According to PET-OMat-S (machine-learned potential), Ti2ZrC (P63/mmc, hexagonal) (at the lattice parameters of Ti2AlC) has a bulk modulus B0 of 179 GPa.
According to r2SCAN+rVV10, CoI3 (C2/m, monoclinic) (+1.6% [010] uniaxial strain, lateral dimensions fixed) (remark: doubtful) has a directionally averaged hole effective mass (harmonic mean) of 1.359 m_e.
At the DFT (r2SCAN) level, Zr8Cu2AsP (P4/m, tetragonal) (pressure: 5 GPa) shows a length of lattice vector a of 6.443 Å, a cell parameter along the c axis of 10.69 Å, a mass density of 7.204 g/cm^3, a ⟨dNN⟩ of 2.724 Å, a minimum first-shell distance around Zr of 2.737 Å and a distance from zirconium to the furthest atom in its first coordination sphere of 3.484 Å.
At the r2SCAN+D3(BJ) level, C8H32N4O16P4 (I-4) (at 4 GPa) shows an atomic volume of 8 Å^3/atom.